With LDA (VWN), we obtain for Ir (space group R-3m) a DOS near EF (about ±0.2 eV) of 1.068 states/eV per atom and an average band velocity magnitude at EF of 5.385 10⁵ m/s.